{"formula": "P_ad on IrAl(110) (mixed Al/Ir termination)", "case": "2.0 P atoms/nm², most stable site", "xc": "BEEF-vdW on rescaled rev-vdW-DF2 geometries", "remark": "the same calculation in rev-vdW-DF2 missed its lab check on pure metals", "E_ads(P) vs. PH3(g) − 3/2 H2(g) (exothermic if < 0) [eV]": -0.93}
{"formula": "H/InN(0001)", "case": "reaction GaCl(g) → GaCl* (adsorption of a growth species), H on three top atoms in four, 1.30 nm² cell", "xc": "HSE06-D3(BJ)//r2SCAN+rVV10", "remark": "not checked against measurements", "adsorption energy (negative values indicate binding) [eV]": -1.58}
{"formula": "AlMe3 adsorbed on α-quartz SiO2(0001) with 9.7 geminal silanols per nm²", "case": "coverage 0.70 per nm², intact", "xc": "ωB97M-V//r2SCAN+rVV10", "remark": "the same calculation in r2SCAN+rVV10 missed its lab check", "adsorption energy relative to half a TMA dimer in the gas phase [eV]": -0.50}
{"formula": "BH3 adsorbed on OH-terminated amorphous Al2O3 (7.2 OH nm⁻²)", "case": "coverage 0.90 per nm², intact", "xc": "RPBE-D3//r2SCAN+rVV10", "remark": "not checked against measurements; one small patch, and a learned potential made the glass; the surface is metastable, as it has a lower form; a bond of the surface opens", "binding energy relative to ½ B2H6 (negative = more stable than ½ B2H6) [eV]": -0.48}
{"formula": "AlMe3 adsorbed on bare rutile GeO2(110)", "case": "coverage 0.93 per nm², intact", "xc": "rev-vdW-DF2//r2SCAN+rVV10", "remark": "not checked against measurements; the gap nearly closes, so it's sensitive to the cell and method; depends on the slab's thickness; at best metastable, as a reacted form is lower in r2SCAN+rVV10", "adsorption energy relative to half a TMA dimer in the gas phase [eV]": -0.67}
{"formula": "AlCl3 on the (111) face of fluorinated bixbyite Y2O3 with 9.3 F/nm²", "case": "coverage 0.52 per nm², intact", "xc": "ωB97M-V//r2SCAN+rVV10", "remark": "not checked against measurements; one of several forms of this termination", "binding energy relative to ½ Al2Cl6 (negative = more stable than ½ Al2Cl6) [eV]": -2.66}
{"formula": "C_ad on NiSi(111) (mixed Ni/Si termination)", "case": "axes b < a < c, 1.3 C atoms/nm², most stable site", "xc": "RPBE on rescaled rev-vdW-DF2 geometries", "remark": "the same calculation in rev-vdW-DF2 missed its lab check on pure metals", "ΔE_ads(C) vs. CH4(g) − 2 H2(g) (< 0 exothermic) [eV]": 2.21}
{"formula": "one H2 molecule on free-standing monolayer h-BN with a single N vacancy", "case": "the relaxed defect's two sides differ, and one is called the upper", "xc": "r2SCAN+rVV10", "remark": "r2SCAN+rVV10 missed its lab check on the few such cases measured; the molecule can also react with the sheet", "adsorption energy (in its physisorption well on the upper side, negative if bound) [eV]": -0.056}
{"formula": "clean InP(110)", "case": "reaction GaCl(g) → GaCl* (adsorption of a growth species), 1.47 nm² cell", "xc": "HSE06-D3(BJ)//r2SCAN+rVV10", "remark": "not checked against measurements", "adsorption energy (negative if bound) [eV]": -1.59}
{"formula": "atomic boron on Rh(111)", "case": "1.8 B atoms/nm², most stable site", "xc": "r2SCAN+rVV10 on rescaled rev-vdW-DF2 geometries", "remark": "the same calculation in rev-vdW-DF2 missed its lab check on pure metals; the slab may have a lower magnetic state", "E_ads(B) vs. BH3(g) − 3/2 H2(g) (exothermic if < 0) [eV]": -1.36}
{"formula": "lone H2 molecule on substrate-free graphene with a C6 ring vacancy whose 6 perimeter carbon sites are occupied by oxygen", "xc": "HSE06-D3(BJ) on r2SCAN+rVV10 geometries", "remark": "r2SCAN+rVV10 missed its lab check on the few such cases measured", "energy of the physisorbed state relative to the separated adsorbate and surface [eV]": -0.070}
{"formula": "clean GaN(0001) surface with gallium adatoms in a (2×2) arrangement", "case": "reaction GaCl(g) → GaCl* (adsorption of a growth species), 1.05 nm² cell", "xc": "HSE06-D3(BJ)//r2SCAN+rVV10", "remark": "not checked against measurements", "adsorption energy (negative values indicate binding) [eV]": -2.06}
{"formula": "bare AlN (11-20) surface", "case": "reaction GaH(g) → GaH* (adsorption of a growth species), 1.07 nm² cell", "xc": "RPBE//r2SCAN+rVV10", "remark": "not checked against measurements", "adsorption energy (negative if bound) [eV]": -1.90}
{"formula": "AlMe3 adsorbed on chlorinated monoclinic HfO2(-111), with 2.3 terminal Cl and 6.9 bridging Cl per nm²", "case": "coverage 0.76 per nm², intact", "xc": "HSE06-D3//r2SCAN+rVV10", "remark": "not checked against measurements", "adsorption energy relative to half a TMA dimer in the gas phase [eV]": -0.21}
{"formula": "atomic nitrogen on Al(111)", "case": "2.0 N atoms/nm², most stable site", "xc": "BEEF-vdW on rescaled rev-vdW-DF2 geometries", "remark": "the same calculation in rev-vdW-DF2 missed its lab check on pure metals", "E_ads(N) vs. NH3(g) − 3/2 H2(g) (exothermic if < 0) [eV]": -0.21}
{"formula": "dimethylaluminium chloride adsorbed on Si(100)-(2×1) terminated by one Br on each dimer atom", "case": "coverage 0.85 per nm², intact", "xc": "HSE06-D3//r2SCAN+rVV10", "remark": "not checked against measurements; at best metastable, as a reacted form is lower in r2SCAN+rVV10", "Ead with ½ E([AlMe2Cl]2) as the gas-phase reference [eV]": 0.19}
{"formula": "Ti(0001) with adsorbed AlCl3 and no other surface species or termination layer", "case": "coverage 0.84 per nm², intact", "xc": "rev-vdW-DF2", "remark": "the same calculation in r2SCAN+rVV10 missed its lab check; the program warned about an electronic state; may include a change of the slab's magnetic state; at best metastable, as a reacted form is lower in r2SCAN+rVV10", "binding energy relative to ½ Al2Cl6 (negative = more stable than ½ Al2Cl6) [eV]": -2.94}
{"formula": "one Ar atom on free-standing pristine monolayer InSe", "xc": "RPBE-D3(0) on r2SCAN+rVV10 geometries", "remark": "r2SCAN+rVV10 missed its lab check on the few such cases measured", "energy of the physisorbed state relative to the separated adsorbate and surface [eV]": -0.079, "ΔE (in-pore well, vs. free gas) [eV]": 2.58}
{"formula": "BH3 adsorbed on hydroxylated anatase TiO2(001), with 4.7 terminal OH per nm²", "case": "coverage 0.78 per nm², intact", "xc": "rev-vdW-DF2//r2SCAN+rVV10", "remark": "not checked against measurements; the real surface's reconstruction is left out; at best metastable, as a reacted form is lower in r2SCAN+rVV10", "binding energy relative to ½ B2H6 (negative = more stable than ½ B2H6) [eV]": -0.14}
{"formula": "AlMe2Cl adsorbed on hydroxylated monoclinic ZrO2(001), with 7.5 bridging OH per nm²", "case": "coverage 0.93 per nm², intact", "xc": "r2SCAN+rVV10", "remark": "not checked against measurements", "Ead with ½ E([AlMe2Cl]2) as the gas-phase reference [eV]": -1.50}
{"formula": "AlMe3 adsorbed on bare Pt(111)", "case": "coverage 0.94 per nm², intact", "xc": "r2SCAN+rVV10", "remark": "this method missed its lab check; at best metastable, as a reacted form is lower in r2SCAN+rVV10", "adsorption energy relative to half a TMA dimer in the gas phase [eV]": -0.13}
{"formula": "C* on Si-terminated Mo3Si(110)", "case": "1.5 C atoms/nm², most stable site", "xc": "rev-vdW-DF2", "remark": "this method missed its lab check on pure metals", "ΔE_ads(C) vs. CH4(g) − 2 H2(g) (< 0 exothermic) [eV]": 2.39}
{"formula": "atomic O on the Si-terminated C54-TiSi2(111) surface", "case": "axes a < b < c, 1.5 O atoms/nm², most stable site", "xc": "rev-vdW-DF2", "remark": "this method missed its lab check on pure metals; the clean surface is partly reconstructed", "adsorption energy of O relative to H2O(g) − H2(g) (negative = exothermic) [eV]": -1.16}
{"formula": "AlMe3 adsorbed on 4H-SiC(0001), with one H on each top Si atom", "case": "coverage 1.02 per nm², intact", "xc": "ωB97M-V//r2SCAN+rVV10", "remark": "not checked against measurements", "adsorption energy relative to half a TMA dimer in the gas phase [eV]": 0.03}